DFT results

| Formula | Symmetry | System | Theory | Remark | Highest Γ-point phonon frequency [cm⁻¹] |
|---|---|---|---|---|---|
| TiWS2Te2 | P-6m2, #187 | - | r2SCAN+rVV10 | without LO-TO splitting | 366 |
| NiAs-type niobium(II) sulfide | P63/mmc, #194 | +3% equibiaxial strain in (10-10) | r²SCAN | without LO-TO splitting | 346 |